Calculated properties

At the r²SCAN level, an O atom (bonded to 2 In and 1 Zn; 3.91 Å from the defect) at interstitial H (charge -1; as a hydroxyl; nearest metals Zn at 2.4 Å, Zn at 2.5 Å, In at 2.7 Å, In at 2.8 Å and Ga at 3.2 Å) in amorphous InGaZnO4 (cooled at 270 K/ps) (remark: not checked against measurements; a learned potential made the glass; metals trap two of the electrons, and in HSE06 such forms are almost never as stable as charge +1; without the cell's charged background, about 0.2 eV higher per unit of positive charge; with the core hole its sign may differ) shows an initial-state O 1s binding-energy shift (relative to its element's mean in the defect-free film) of -0.23 eV and an initial-state O 1s binding-energy shift (relative to the same atom without the defect) of -0.04 eV.